First-principles data

With HSE06-D3(BJ)//r2SCAN+rVV10, we obtain for the reaction [C6H4FN]H* + Hf(NMe2)4 → [C6H4FN]Hf(NMe2)3* + HNMe2 (Hf(NMe2)4 = tetrakis(dimethylamido)hafnium) at a full inhibitor layer of FC6H4NH2 (bound by FC6H4NH2 + OH* → C6H5NF* + H2O; 3.3 per nm²) on amorphous HfO2 with 6.7 OH/nm² (1.19 nm² cell) (remark: not checked against measurements; an unconfirmed saddle; one patch of a glass that a learned potential made; other bonds change too) a transition-state energy relative to the separated reactants of 0.37 eV and an activation barrier from the adsorbed state of 1.22 eV.